Formula, Space group, Case, Functional, Remark, Result
SnGe3SeTe3, Cm, -, AM05, -, hole effective mass (harmonic mean over directions) 0.281 m0
Pb2ZrHfO6, P4/mmm, -, DFT-PBE, -, calculated density 8.932 g/cm³; mean nearest-neighbor separation 2.252 Å; unit-cell edge length a 4.169 Å; c lattice constant 8.342 Å; mean bond length between the Hf site and its 6 nearest neighbours 2.080 Å
Al4Se3S, P3m1, -0.5% uniaxial strain along [11-20], PBE+D3(BJ), -, unit-cell edge length a 3.683 Å; c lattice constant 16.18 Å; calculated density 3.303 g/cm³; mean nearest-neighbor separation 2.415 Å; minimum distance from Se to its nearest neighbors 2.437 Å; longest center-to-vertex distance in the Se coordination polyhedron 2.440 Å
GaAl, P-3m1, "+3.6% biaxial strain in the (0001) plane, other dimensions held", DFT-PBE, -, calculated VBM–CBM gap 0.00 eV
CsAgF3 perovskite, -, +1.5% biaxial strain in the (001) plane, DFT-PBEsol, -, electronic DOS in a window of about ±0.2 eV centered on the Fermi energy 0.216 states/eV per atom
TiNbMo2, P2/m, -, TPSS, -, electronic DOS in a window of about ±0.2 eV centered on the Fermi energy 1.120 states/eV per atom; mean carrier speed at the Fermi energy 3.928 10⁵ m/s
Cs4HgCdTe2, R-3m, +1% biaxial strain in the (0001) plane, DFT-PBE, -, lattice strain Δd/d0 of the (0001) planes -0.458 %
SrCaCo2O5, Pmmm, -, WC, -, electronic DOS in a window of about ±0.2 eV centered on the Fermi energy 0.635 states/eV per atom; spin polarization near EF -84.90 %; largest on-site spin moment 2.075 Bohr magnetons
K2TaNbO6, P4/mmm, -, DFT (LDA), doubtful: it includes the strain energy of another functional's geometry, E_form -2.98 eV atom⁻¹
Be5Sc, P6/mmm, -, PET-OMAD-S (machine-learned potential), -, shear modulus (VRH average) 97.07 GPa; Young's modulus E in the Hill approximation 220.9 GPa; elastic stiffness c11 199.5 GPa; elastic stiffness c12 57.13 GPa; elastic stiffness c13 39.50 GPa; elastic stiffness c33 244.8 GPa
TaAsO, P2_1/c, -, AM05, -, electronic DOS in a window of about ±0.4 eV centered on the Fermi energy 0.406 states/eV per atom
MoSn3S8, Pm, -, DFT (LDA), doubtful: it includes the strain energy of another functional's geometry, E_form -0.52 eV atom⁻¹